Computed values

B2 AuCd in Pm$\bar{3}$m, No. 221, geometry optimized at the r²SCAN level by LAK (remark: the lattice has imaginary phonons at 295 K in one or more functionals) → areal ballistic conductance for transport normal to the (001) plane 0.808 ×10¹⁵ S/m², areal ballistic conductance for transport normal to the (110) plane 0.793 ×10¹⁵ S/m², areal ballistic conductance for transport normal to the (111) plane 0.825 ×10¹⁵ S/m²
aqueous half-reaction [Cu(C2H3O2)2(H2O)3] + e⁻ ⇌ [Cu(C2H3O2)2]⁻ + 3 H2O, ligand, in any protonation state: acetate by PBE0-D3(BJ)/SMD//B3LYP-D4 with no outer waters and a literature proton hydration energy (remark: the same calculation in ωB97M-V/SMD missed its lab check; the method's mean absolute error on like measurements is 0.38 V) → E° vs SHE 0.21 V
c-[C(CH$_2$CH$_3$)CH$_2$CH$_2$CH$_2$CH] adsorbed on RuAl(100) with Al termination by rev-vdW-DF2 (remark: this method missed its lab check on binding energies) → G$_{ads}$ (harmonic), 10 Pa, 200 °C 0.35 eV, G$_{ads}$ (harmonic), 10 Pa, 300 °C 0.64 eV, G$_{ads}$ (harmonic), 10 Pa, 400 °C 0.92 eV
bare NiSi(010), in the setting Pnma, whose b is the shortest axis, C atom (bonded to H and 2 C, and to Ni of the surface; one of 2 alike) of intact adsorbed aniline, coverage 0.89 per nm² by r2SCAN on r2SCAN+rVV10 geometries (remark: the thin slab distorts; the surface is metastable, as it has a lower form) → ground-state Bader charge of C -0.08 e, Bader charge on core-ionised C, counting the hole's positive charge -1.20 e, Bader electron gain ΔN of the adsorbate in response to core ionization (overestimates the transferred charge) 0.78
an isolated pair of neutral Al and Nb atoms, lowest electronic state found, relative to the separate atoms by scalar-relativistic CCSD(T) (remark: not checked against measurements; less sure, as one determinant describes the pair poorly) → interaction energy ΔE$_{int}$ at 0.6 Å 591.1 eV, interaction energy ΔE$_{int}$ at 0.7 Å 358.0 eV, interaction energy ΔE$_{int}$ at 1.5 Å 12.18 eV, interaction energy ΔE$_{int}$ at 1.8 Å 2.441 eV
corundum (aluminum oxide), Al-site La (La$_{\mathrm{Al}}$), neutral, La relaxed off-center, defect concentration 1 × 10²⁰ cm⁻³, directionally averaged by PBEsol (partly with r2SCAN force constants) + T-matrix and Boltzmann transport (remark: the same calculation in r2SCAN missed its lab check; may not be converged in the phonon mesh) → lattice thermal conductivity κ$_L$ at 300 K in the mass-only approximation for defect scattering 27.2 W/m-K, lattice thermal conductivity at 300 K with defect scattering from force-constant changes only 30.1 W/m-K
amorphous In-Zn mixed oxide with a molar In-to-Zn ratio of 1:2, O atom (bonded to 3 Zn; 3.64 Å from the defect) at an O vacancy (charge 0; the missing O was bonded to 2 In and 2 Zn; nearest metals In at 1.5 Å, Zn at 1.9 Å, In at 2.6 Å, Zn at 3.0 Å and Zn at 3.0 Å) by LAK on r2SCAN geometries (remark: such values missed their lab check; a learned potential made the glass) → NQCC C_Q for ¹⁷O 4.41 MHz
amorphous TiO2 with 4.1 OH per nm², reaction O-H* + Ru(EtCp)2 → O-Ru(EtCp)* + EtCpH (Ru(EtCp)2 = bis(ethylcyclopentadienyl)ruthenium) at a full inhibitor layer of pyridine (bound by pyridine + H* → C5H6N*; 1.4 per nm²), less one molecule per cell,, 1.46 nm² cell, gas at 10 Pa by transition-state theory on rev-vdW-DF2//r2SCAN+rVV10 (remark: not checked against measurements; one patch of a glass that a learned potential made; with estimated vibrations) → k$_B$ T² d ln k/dT for the reaction from the adsorbed state at 250 °C 1.69 eV, log k (base 10, k in s⁻¹) for the surface reaction from the adsorbed state at 250 °C -3.3, log10(k_−1/s⁻¹) for the reverse step at 250 °C 8.0, Arrhenius activation energy for desorption of the gaseous product at 250 °C 0.72 eV, log10[k$_{des}$(product) (s⁻¹)] at 250 °C 11.3, log10 of the reaction probability per surface collision at 250 °C -14.9
otherwise hydrogen-saturated 2×1 silicon (001) surface, band of the scissor of AsH2 bonded to Ge (one mode per cell) at the reacting site after the step AsH3(g) → AsH2* + H* (at the two atoms of one dimer (bare Ge and bare Ge)), 2.4 nm² supercell by rev-vdW-DF2 (remark: the product may have lower forms) → harmonic frequency 944 1/cm
aqueous HF + H$_3$PO$_4$ etch step that breaks the Si-O bond of the SiO$_2$ model cluster Si(OSiH$_3$)$_2$(OH)-OSiH$_3$, 3 more waters included explicitly, 1 mol dm⁻³ etchant with its components already associated, proceeds associatively by ωB97M-V/C-PCM//B3LYP-D4 (remark: this method missed its lab check; the change with temperature is unreliable) → log10 of the Eyring rate constant per bond (s⁻¹) at 80 °C and 1 M preassociated etchant 0.9, log10 of the Eyring rate constant per bond (s⁻¹) at 160 °C and 1 M preassociated etchant 1.0
O elimination from cyclo[CH(O)CH$_2$CH$_2$CHCHCH]* on Ru(0001) to give chd* + O*, chd: 1,3-cyclohexadiene by rev-vdW-DF2 (remark: this method missed its lab check) → barrier height from the adsorbed reactant to the transition state 0.63 eV
gaseous BMe3(NMe3), name: trimethyl(trimethylamine)boron by binary-encounter-Bethe (BEB) theory on Hartree-Fock orbitals with an ωB97M-V threshold (remark: not checked against measurements) → electron-impact TICS at 10 eV 0.195 Å², electron-impact TICS at 12 eV 0.848 Å², electron-impact TICS at 15 eV 2.57 Å², electron-impact TICS at 20 eV 7.33 Å², electron-impact TICS at 30 eV 14.5 Å², electron-impact TICS at 50 eV 20.5 Å²